When tricarbonyl(cycloheptatriene)molybdenum adsorbed on a full inhibitor layer of bis(dimethylamino)dimethylsilane (bound by SiMe2(NMe2)2 + H* → SiC4H12N* + C2H7N; 2.1 per nm²), less one molecule per cell, on OH-terminated amorphous SiO2 (4.1 OH nm⁻²) (lateral cell area: 1.45 nm²) is calculated with r2SCAN+rVV10 (remark: one patch of a glass that a learned potential made; the reference layer relaxed to a lower form; the slab has a lower form), the shortest distance from the molecule's O to an inhibitor's H is 2.50 Å, the height of the precursor's Mo above the undisturbed layer's top heavy atom is 0.5 Å and the net Bader charge of the adsorbed molecule is 0.00 e. When RuO4 adsorbed on a full inhibitor layer of butanethiol (bound by BuSH → C4H9S* + ½ H2; 5.7 per nm²) on Ru(0001) (clean surface) (lateral cell area: 1.57 nm²) is calculated with r2SCAN+rVV10 (remark: it binds more strongly between the inhibitors; the adsorbed precursor is ionized, so this holds only at about one per cell), the shortest distance from the molecule's O to an inhibitor's H is 2.22 Å, the height of the precursor's Ru above the undisturbed layer's top heavy atom is 0.6 Å and the net Bader charge of the adsorbed molecule is -0.70 e.